Calculated properties

crystal & space group & theory & energy of mixing ΔE_mix (reference states: NbCl₄ and NbBr₄, both in space group C2/m) [meV/atom] \\
\hline
Nb2Br5Cl3 & Cm & vdW-DF-cx & 13.01 \\